DFT results

Formula & Symmetry & Case & Method & Remark & Average Fermi velocity [×10⁵ m/s] \\
\hline
tetragonal zirconium trialuminide & - & relaxed using the r2SCAN functional & HSE06 hybrid DFT & - & 8.67 \\
ψ-Au$_{3}$In$_{2}$ & - & relaxed using the r2SCAN functional & DFT (PBEsol) & the lattice has imaginary phonons at 295 K in one or more functionals & 11.7 \\
Mo$_{5}$Ge$_{3}$C & P6$_{3}$/mcm & relaxed using the r2SCAN functional & r2SCAN meta-GGA & - & 3.19 \\
Lu-Pd-In compound LuPdIn & P$\bar{6}$2m & relaxed using the r2SCAN functional & LAK & - & 5.50 \\
α′-Ag$_{3}$In & - & relaxed using the r2SCAN functional & r2SCAN meta-GGA & - & 13.7 \\
Li-Pt-Ga compound LiPtGa$_{2}$ & Fm$\bar{3}$m & relaxed using the r2SCAN functional & DFT (PBEsol) & - & 11.5 \\
yttrium copper germanide (Y$_{3}$Cu$_{4}$Ge$_{4}$) & Immm & r2SCAN-relaxed structure, a < b < c & LAK & - & 6.45 \\
titanium palladium silicide (TiPdSi) & Pnma & geometry optimized at the r²SCAN level, axis convention b < a < c & r2SCAN meta-GGA & - & 2.38 \\
ZrCo3B2 & R-3m & r2SCAN structure & r2SCAN meta-GGA & - & 3.56 \\
ScNiSn & Pnma & r2SCAN structure, axes b < a < c & LAK & - & 4.86 \\
Sr-Ni-Al compound SrNi$_{2}$Al$_{9}$ & P6/mmm & relaxed using the r2SCAN functional & r2SCAN meta-GGA & - & 6.86 \\
KAu3Sn3 & Pmmn & r2SCAN structure, axes a < b < c & LAK & - & 7.76 \\
zirconium iridium boride (ZrIr$_{3}$B$_{4}$) & P6$_{3}$/m & relaxed using the r2SCAN functional & r2SCAN with spin–orbit coupling & - & 3.24 \\
barium germanide (Ba$_{3}$Ge$_{5}$) & Cmcm & geometry optimized at the r²SCAN level, axis convention b < a < c & DFT (PBEsol) & - & 3.61 \\
Ba-Al compound BaAl$_{2}$ & Fd$\bar{3}$m & relaxed using the r2SCAN functional & r2SCAN meta-GGA & - & 7.28 \\
molybdenum rhodium phosphide (MoRhP) & Pnma & geometry optimized at the r²SCAN level, axis convention b < a < c & HSE06 hybrid DFT & - & 3.27 \\